With r²SCAN+rVV10, we obtain for hexagonal GaS an electron Fröhlich coupling constant α of 0.65, a Fröhlich polaron binding energy for electrons of 28.38 meV, a phonon-renormalised electron mass (Fröhlich polaron) of 0.659 mₑ, a dimensionless Fröhlich parameter α (holes) of 0.75, a hole Fröhlich polaron binding energy E_pol of 33.2 meV and a m_pol* (large hole polaron) of 0.634 mₑ. Calculations on SrLa₂Se₄ (I4̄2d) with r²SCAN+rVV10 yield an electron Fröhlich coupling constant α of 1.51, a Fröhlich polaron binding energy for electrons of 37.7 meV, a phonon-renormalised electron mass (Fröhlich polaron) of 0.805 mₑ, a mean LO-phonon energy ELO of 25 meV and a static relative permittivity εs entering the polaron model of 18.7. With r²SCAN+rVV10, we obtain for 1T-PtS2 (P-3m1) an electron Fröhlich coupling constant α of 0.050, a Fröhlich polaron binding energy for electrons of 2.05 meV, a phonon-renormalised electron mass (Fröhlich polaron) of 0.318 mₑ, a mean LO-phonon energy ELO of 40 meV and a static relative permittivity εs entering the polaron model of 16.2. Calculations on KZn₄Sb₃O₁₂ (R3) with r2SCAN meta-GGA yield an electron Fröhlich coupling constant α of 1.35, a Fröhlich polaron binding energy for electrons of 84.2 meV, a phonon-renormalised electron mass (Fröhlich polaron) of 0.367 mₑ, a dimensionless Fröhlich parameter α (holes) of 7.99, a mean LO-phonon energy ELO of 61 meV and an electronic dielectric constant used for the polaron calculation of 3.75.